DFT results

Task: estimate the PBEsol+D3(BJ) result for the (11-20) GaAl2As3 surface (P3m1) (6.0 Å film).
Answer: calculated smallest direct gap 0.510 eV

Task: estimate the HSE06 result for a (101) film of CuInSn (about 11 Å thick ({111} on the underlying cubic axes)).
Answer: calculated band-gap energy 0.0 eV

Q: What does HSE06 give for Y2Mg3SiGe (P-1)?
A: The DOS within ~0.4 eV of EF is 0.400 states/eV per atom.

Q: What does r²SCAN give for a substitutional vanadium impurity at the Ta site (site 1 of 3) in Ta5In (C2/m) (1 in 20)?
A: The substitutional energy is 0.0 eV.

Task: estimate the GGA-PBEsol result for a Nb_Ta center in TaW7 (P-4m2) (1 in 4).
Answer: substitutional energy 0.1 eV

Q: What does HSE06 give for the (11-20) WMo2Ru3 surface (P-6m2) (6.9 Å film)?
A: The DOS within ~0.2 eV of EF is 0.827 states/eV per atom.

Q: What does r2SCAN+D3(BJ) give for a v_S× center (site 3 of 4) in VMo2TaS8 (Imm2) (24-atom cell, from the pure elements)?
A: The E_f is 3.5 eV.

Task: estimate the HISS result for a (11-20) thin film of BaLaPd2Ga2 (about 9 Å thick, with Pb for the outermost Ga) (remark: doubtful: this k-mesh is coarse for a metal).
Answer: vacuum work function 3.6 eV

Q: What does r²SCAN give for an O_i× center in PbPoMnO6 (P312) (27-atom cell, from the pure elements)?
A: The E_f is 3.4 eV.

Q: What does PBEsol+DMFT give for the (11-20) CsCoF3 surface (P63/mmc) (9.3 Å film)?
A: The largest local d moment surviving at long times in the paramagnet is 2.929 μB and the instantaneous d-shell moment (maximum over sites) is 2.941 μB.

Q: What does TASK give for the (110) surface of La2PtN2 (I4/mmm) (10.5 Å film)?
A: The calculated smallest direct gap is 0.254 eV.

Task: estimate the PET-OMAD-S (machine-learned potential) result for Al3In3P2As3Sb (Pmm2).
Answer: K0 61 GPa